First-principles data

## Pr2Rh5B4 [Fmmm]
DFT (r2SCAN) results
mean atomic volume: 14 Å3/atom